Calculated properties

Compound & Symmetry & System & Method & Remark & Surface energy [J/m2] \\
\hline
MgMoN2(10-14) slab & P6_3/mmc & - & r²SCAN & - & 2.88 \\
LaTi3NbN5(001) slab & Pmmn & - & r²SCAN & - & 1.01 \\
LiCu5Nb2S8(103) slab & I-4m2 & - & r²SCAN & may be polar & 0.56 \\
LiSr4BiTe3(10-15) slab & P-3m1 & terminated at a different atomic plane & r2SCAN+rVV10 & may be polar & 0.62 \\
BaNd4Os5Si15(001) slab & I4 & - & r²SCAN & - & 1.41 \\
Pr4O3I4(001) slab & Pmm2 & - & r2SCAN+rVV10 & - & 0.14 \\
LiAlGeO4(001) slab & P4_122 & - & r²SCAN & may be polar & 1.67 \\
iridium diarsenide(101) slab & Fdd2 & - & r²SCAN & may be polar & 1.28 \\
YFeAl2 & Cmcm & (010) surface & r²SCAN & - & 1.22 \\
DyAl3C3(0001) slab & R3m & - & r2SCAN+rVV10 & may be polar & 1.83 \\
Zr5Si2C2N6(10-17) slab & R-3m & - & r²SCAN & - & 2.12 \\
Sr4Cu2ScInO6Se2(110) slab & P2_1/m & - & r²SCAN & - & 0.84 \\
NdBN2(01-12) slab & R-3c & - & r²SCAN & - & 1.39 \\
bismuth(III) selenide(001) slab & C2/c & - & r2SCAN+rVV10 & - & 0.12 \\
TiB31CN31(11-20) slab & R3m & - & r²SCAN & - & 2.46 \\
AlNbN2 & P63mc & (20-21) surface & r²SCAN & may be polar & 2.15 \\
CuGeB6 & Cmce & (010) surface & r²SCAN & - & 1.88 \\
TiInB(0001) slab & P-3m1 & - & r²SCAN & - & 0.26 \\
LuAuS2(01-15) slab & R-3m & - & r²SCAN & - & 0.54 \\
Sc3PtIn2(0001) slab & P-3m1 & - & r²SCAN & - & 1.02 \\
Hf2N2Po(100) slab & C2/c & - & r²SCAN & - & 0.48 \\
EuHg7Zn8Se8S8(11-23) slab & R3m & - & r²SCAN & - & 0.42 \\
potassium dimolybdate(111) slab & C2/m & - & r²SCAN & - & 0.23 \\
ordered Ge0.25Si0.75C(20-21) slab & P6_3mc & - & r2SCAN+rVV10 & may be polar & 3.54 \\